HSE12 predicts that a U3O8(100) slab [#65] (thickness t = 10.4 Å) has a net spin moment of 0.18 μ_B/atom.
r²SCAN+SOC gives a PdAgSn4(101) slab [#123] (thickness t = 3.8 Å) (remark: doubtful: it includes the strain energy of another functional's geometry) an E_surf of 0.51 J/m^2.
MS-B86bl predicts that substitutional gold on the nickel site (14-fold site) in Ni2Ge [#194] (on 1 of 24 sublattice sites) has a density of states within about 0.4 eV of the Fermi energy of 0.557 states/eV per atom.
optB88-vdW predicts that a Ti2CrCN2(010) slab [#71] (thickness t = 8.3 Å) (remark: doubtful: it includes the strain energy of another functional's geometry) has an E_surf of 1.69 J/m^2.
PBEsol gives MgIrZn2 [I4/mmm] (remark: without LO-TO splitting) an ω_max(Γ) of 302 1/cm.
PBEsol gives VFeSb [#194] (remark: doubtful) a highest spin magnetic moment among all atomic sites of 0.330 μ_B.
r2SCAN predicts that a neutral Ti vacancy in Pb3Ti2SnO9 [Pmm2] (30-atom cell) has a theoretical widest gap in the density of states around EF of 2.017 eV and a theoretical energy of the lowest unoccupied state relative to the highest occupied state of 0.046 eV.
MS-B86bl gives substitutional selenium on the sulfur site (next to 3 Co and 1 S) in Co3CuS8 [#148] (on 1 of 16 sublattice sites) (remark: doubtful: it includes the strain energy of another functional's geometry) a ΔE_sub of 0.00 eV.
HSE03 predicts that ZrTiWSi2 [Cmmm] has a volume per atom of 15.8 Å³ per atom.
r2SCAN gives a NiSnSb(110) slab [#31] (thickness t = 8.7 Å) an average nearest-neighbour interatomic distance of 2.494 Å, a z_max − z_min of the slab's atomic positions of 7.086 Å and a min. internuclear distance of 2.435 Å.
r2SCAN predicts that Ti3Si [#223] has a density of states within about 0.4 eV of the Fermi energy of 1.349 states/eV per atom.
r2SCAN predicts that an Y3Ni2Si2(010) slab [#71] (thickness t = 10.1 Å) has an E_surf of 1.63 J/m^2.